monoclinic ZrO2 in P21/c, La on Zr's site next to interstitial H, charge -1, spin 1/2, about C1 symmetry, nucleus: O with 4 Zr at 2.14 to 2.26 Å, 2.19 Å from the atom with the most spin by HSE06 (remark: this charge is never the stable one) -> ¹⁷O HFC principal value Aii (lowest in magnitude) 5.04 MHz, ¹⁷O principal hyperfine coupling constant (middle by magnitude) 7.32 MHz, ¹⁷O principal hyperfine coupling constant (largest in magnitude) -13.5 MHz, A_iso^core(¹⁷O) 3.44 MHz
zircon (ZrSiO₄), defect pair of oxygen-site fluorine and an interstitial hydrogen atom, charge +1, spin 1/2, about C1 symmetry, nucleus: O with 1 Si at 1.61 Å and 2 Zr at 2.20 to 2.23 Å, 2.2 Å from the atom with the most spin by HSE06 (remark: this charge is never the stable one) -> ¹⁷O HFC principal value Aii (lowest in magnitude) -2.76 MHz, ¹⁷O principal hyperfine coupling constant (middle by magnitude) 5.19 MHz, ¹⁷O principal hyperfine coupling constant (largest in magnitude) 5.68 MHz, A_iso^core(¹⁷O) 1.26 MHz
monoclinic HfO₂, defect pair of hafnium-site lutetium and an interstitial lithium atom, charge +1, spin 1/2, about C1 symmetry, nucleus: O with 2 Hf at 2.14 to 2.16 Å and 1 Lu at 2.31 Å, with the most spin by HSE06 -> ¹⁷O HFC principal value Aii (lowest in magnitude) 73.4 MHz, ¹⁷O principal hyperfine coupling constant (middle by magnitude) 73.7 MHz, ¹⁷O principal hyperfine coupling constant (largest in magnitude) -280 MHz, A_iso^core(¹⁷O) 99.7 MHz